DFT results

AgCuIn₄ [I422], (100) surface, film thickness 6.8 Å by GGA-PBE (remark: doubtful: it includes the strain energy of another functional's geometry) => E_surf 0.53 J/m²
B2 AlPt [Pm3̄m], (110) surface, film thickness 6.6 Å by GGA-PBE => E_surf 0.99 J/m²
MoTi [Cmmm], (010) surface, film thickness 13.9 Å by MS2 (remark: doubtful: it includes the strain energy of another functional's geometry) => E_surf 2.50 J/m²
NiPt [R3̄m], (101̄0) surface, film thickness 3.9 Å by GGA-PBE => E_surf 1.86 J/m²
rock salt nickel oxide, (001) surface, film thickness 8.4 Å by vdW-DF-cx (remark: not the ground state; doubtful: it includes the strain energy of another functional's geometry) => E_surf 1.21 J/m²
ordered CdSe₀.₂Te₀.₈ [R3m], (010) surface, film thickness 6.8 Å by DFT-LDA (remark: doubtful: it includes the strain energy of another functional's geometry) => E_surf 0.37 J/m²
ordered Zr₀.₅Ti₀.₅O₂ [P2/c], (001) surface, film thickness 10.2 Å by GGA-PBE => E_surf 1.04 J/m²
AlKO₆Ti₂ [Amm2], (110) surface, film thickness 6.4 Å by DFT-LDA (remark: doubtful: it includes the strain energy of another functional's geometry) => E_surf 1.30 J/m²
hcp silver [P6₃/mmc], (0001) surface, film thickness 9.7 Å by PBE+SOC (remark: doubtful: it includes the strain energy of another functional's geometry) => E_surf 0.85 J/m²; vs experimental value: Ag (Fm-3m): mean surface energy = 1.14 J/m² (crystal-vapor)
AgW₄ [I4/mmm], (110) surface, film thickness 9.1 Å by EAM (force field) => E_surf 2.10 J/m²
copper diphosphide [P2₁/c], (001) surface, film thickness 3.5 Å by MACE-MPA-0 (machine-learned potential) => E_surf 0.65 J/m²
gallium arsenide [R3̄m], (0001) surface, film thickness 6.7 Å by GGA-PBEsol => E_surf 0.82 J/m²; vs experimental value: GaAs (F-43m): surface energy = 0.76 J/m² (single crystal, (110) face, double cantilever beam)
B2 nickel monoaluminide [Pm3̄m], (110) surface, film thickness 6.1 Å by GGA-PBE => E_surf 1.58 J/m²
Hf₃Sb [P6₃/mmc], (0001) surface, film thickness 5.1 Å by PET-MAD-S 1.6 (machine-learned potential) => E_surf 1.56 J/m²
C14 YOs2 [P63/mmc], (10-10) surface, 13.6 Å film by MACE-MPA-0 (machine-learned potential) => E_surf 1.83 J/m²
AlB2N3 [Cc], (010) surface, 12.1 Å film by CHGNet 0.3.0 (machine-learned potential) => E_surf 1.16 J/m²
TaMoO4 [P21/c], (001) surface, 7.4 Å film by PET-MAD-S 1.6 (machine-learned potential) => E_surf 1.35 J/m²
AlGaNP [P3m1], (112̄0) surface, film thickness 3.5 Å by PBEsol+D3 (remark: doubtful: it includes the strain energy of another functional's geometry) => E_surf 0.71 J/m²
Mg₂O₃Zn [C2/m], (010) surface, film thickness 13.6 Å by PBE+D3(BJ) (remark: doubtful: it includes the strain energy of another functional's geometry) => E_surf 2.31 J/m²
ilmenite-type cadmium metastannate, (0001) surface, film thickness 4.9 Å by MACE-MPA-0 (machine-learned potential) => E_surf 0.60 J/m²
CoCu [C2/m], (100) surface, film thickness 4.1 Å by MEAM (force field) => E_surf 1.39 J/m²
ordered Na₀.₇₅Li₀.₂₅S [P6̄m2], (112̄0) surface, film thickness 6.5 Å by PBE+D3(BJ) (remark: doubtful: it includes the strain energy of another functional's geometry) => E_surf 0.56 J/m²
BaHg [Pm-3m], (110) surface, 17.3 Å film by GGA-PBEsol => E_surf 0.50 J/m²
Fe2InSb [P21], (100) surface, 5.0 Å film by GGA-PBE (remark: doubtful: it includes the strain energy of another functional's geometry) => E_surf 0.38 J/m²